## intermetallic La2PtCu3 (space group Fmmm), Au_Pt defect, 1/6 substitution
r²SCAN+SOC results
density of states within about 0.4 eV of the Fermi level: 0.606 states/eV per atom

## intermetallic Ti5Cu3 (space group P4/mmm), Nb_Ti defect (site 2 of 3), 1/20 substitution
r²SCAN results
density of states within about 0.4 eV of the Fermi level: 0.871 states/eV per atom

## Ba2Pd6SiP (space group R-3m)
r²SCAN+SOC results
density of states within about 0.4 eV of the Fermi level: 0.349 states/eV per atom

## Ga3B5N4As4 (space group Cm)
r²SCAN results
remark: doubtful
density of states within about 0.4 eV of the Fermi level: 0.119 states/eV per atom

## AlGa (space group R-3m), neutral Al vacancy, under -1.5% of biaxial strain in the (0001) plane ({111} on the underlying cubic axes), 32-atom cell
GGA-PBEsol results
remark: doubtful
density of states within about 0.4 eV of the Fermi level: 0.356 states/eV per atom

## Sc3SeTeS (space group C2/c)
GGA-PBEsol results
density of states within about 0.4 eV of the Fermi level: 0.558 states/eV per atom
energy of mixing from Sc3SeS2 and Sc3SeTe2 in the Immm structure: 22.48 meV/atom

## Y3ScAl4 (space group Im-3m)
WC results
density of states within about 0.4 eV of the Fermi level: 0.490 states/eV per atom

## TiNbWAl5 (space group P4/mmm)
OFR2 results
density of states within about 0.4 eV of the Fermi level: 0.561 states/eV per atom

## TiSn3S6Te2 (space group P3m1), neutral Te interstitial, 36-atom cell
HSE06+D3(BJ) results
remark: doubtful: the cells may differ in a second way, such as a distortion that only some of them made, so their differences needn't come from the stated change
density of states within about 0.4 eV of the Fermi level: 0.280 states/eV per atom

## Nb2MoZn (space group P4/mmm), Hf substituting for Nb, 1 in 16
HSE results
density of states within about 0.4 eV of the Fermi level: 0.407 states/eV per atom

## intermetallic HfZr4Ag (space group P4/mmm), neutral V_Hf defect, 24-atom supercell
HSE results
density of states within about 0.4 eV of the Fermi level: 0.887 states/eV per atom

## Zr4SnPN2 (space group P-6m2), neutral O interstitial, 32-atom cell
HSE results
density of states within about 0.4 eV of the Fermi level: 0.284 states/eV per atom

## intermetallic Ba8ZnGa2 (space group P-1), neutral V_Ga defect, 33-atom supercell
HSE results
density of states within about 0.4 eV of the Fermi level: 0.878 states/eV per atom

## magnesium scandium nitride (MgSc3N) (space group P1)
GGA-PBEsol results
density of states within about 0.4 eV of the Fermi level: 0.975 states/eV per atom

## Sn3Sb2As (space group I4/mmm), neutral Sb vacancy, 30-atom cell
GGA-PBEsol results
density of states within about 0.4 eV of the Fermi level: 0.492 states/eV per atom

## niobium chromium silicide (Nb2Cr3Si) (space group P6_3/mmc)
r²SCAN+rVV10 results
density of states within about 0.4 eV of the Fermi level: 0.513 states/eV per atom